First-principles data

PET-OMAD-S+D3(BJ) (machine-learned potential) predicts that K4HgSb2 [R-3m] has a shear modulus (Hill average) of 6.67 GPa, a Young's modulus (Hill average) of 17.50 GPa, an elastic constant C11 of 26.09 GPa, an elastic constant C12 of 10.73 GPa, an elastic constant C13 of 7.31 GPa and an elastic constant C33 of 36.68 GPa.

PBEsol gives RbBe2F5 [C2] a shear modulus (Hill average) of 13.33 GPa, a Young's modulus (Hill average) of 32.03 GPa, a Poisson's ratio (Hill average) of 0.201, a longitudinal speed of sound in a polycrystal of 3.534 km/s and a transverse speed of sound in a polycrystal of 2.161 km/s.

PBEsol predicts that intermetallic MnAlPb [Pnma] has a shear modulus (Hill average) of 22.04 GPa, a Young's modulus (Hill average) of 59.30 GPa, a largest spin moment on one atom of 2.957 μB, a Poisson's ratio (Hill average) of 0.345, a longitudinal speed of sound in a polycrystal of 3.321 km/s and a transverse speed of sound in a polycrystal of 1.615 km/s.

PET-MAD-S 1.6 (machine-learned potential) predicts that magnesium mercury zinc telluride (Mg₂HgZnTe₄) [P4̄m2] has a shear modulus (Hill average) of 15.06 GPa, a Young's modulus (Hill average) of 40.01 GPa, an elastic constant C11 of 63.11 GPa, an elastic constant C12 of 19.65 GPa, an elastic constant C13 of 32.85 GPa and an elastic constant C33 of 52.68 GPa.

SevenNet-0 (machine-learned potential) gives magnesium niobium sulfide (Mg₂Nb₂S₇) [C2/m] a shear modulus (Hill average) of 12.84 GPa, a Young's modulus (Hill average) of 34.85 GPa, a Poisson's ratio (Hill average) of 0.357, a longitudinal speed of sound in a polycrystal of 4.580 km/s, a transverse speed of sound in a polycrystal of 2.158 km/s and an elastic Debye temperature of 246.9 K.

PET-OMAD-S (machine-learned potential) predicts that intermetallic ZrGaCd₂ [I4/mmm] has a shear modulus (Hill average) of 17.71 GPa, a Young's modulus (Hill average) of 49.77 GPa, an elastic constant C11 of 114.4 GPa, an elastic constant C12 of 113.3 GPa, an elastic constant C13 of 61.03 GPa and an elastic constant C33 of 105.3 GPa.

MACE-MPA-0 (machine-learned potential) predicts that intermetallic TiCuAl [Imma] has a shear modulus (Hill average) of 70.41 GPa, a Young's modulus (Hill average) of 176.9 GPa, a Poisson's ratio (Hill average) of 0.256, a longitudinal speed of sound in a polycrystal of 6.428 km/s, a transverse speed of sound in a polycrystal of 3.680 km/s and an elastic Debye temperature of 496.5 K.

SevenNet-l3i5 (machine-learned potential) predicts that Na₂K₄AsP [P6̄m2] has a shear modulus (Hill average) of 9.23 GPa, a Young's modulus (Hill average) of 23.58 GPa, an elastic constant C11 of 31.68 GPa, an elastic constant C12 of 13.90 GPa, an elastic constant C13 of 11.29 GPa and an elastic constant C33 of 24.71 GPa.

MACE-MPA-0 (machine-learned potential) gives SrPb5Te6 [C2/m] a shear modulus (Hill average) of 19.84 GPa, a Young's modulus (Hill average) of 50.50 GPa, a Poisson's ratio (Hill average) of 0.273, a longitudinal speed of sound in a polycrystal of 2.955 km/s, a transverse speed of sound in a polycrystal of 1.652 km/s and an elastic Debye temperature of 165.9 K.

r2SCAN predicts that iridarsenite (IrAs₂) has a shear modulus (Hill average) of 111.3 GPa, a Young's modulus (Hill average) of 273.8 GPa, a Poisson's ratio (Hill average) of 0.230, a longitudinal speed of sound in a polycrystal of 5.443 km/s and a transverse speed of sound in a polycrystal of 3.223 km/s.

PBEsol gives In₂CdSiO₆ [R3] a shear modulus (Hill average) of 61.37 GPa, a Young's modulus (Hill average) of 164.0 GPa, an elastic constant C11 of 306.2 GPa, an elastic constant C12 of 163.6 GPa and an elastic constant C13 of 97.25 GPa.

PET-OMat-S (machine-learned potential) predicts that SnGeSi₄ [Cm] has a shear modulus (Hill average) of 46.67 GPa, a Young's modulus (Hill average) of 114.8 GPa, a Poisson's ratio (Hill average) of 0.230, a Vickers hardness (empirical estimate) of 7.048 GPa, a longitudinal speed of sound in a polycrystal of 6.042 km/s and a transverse speed of sound in a polycrystal of 3.580 km/s.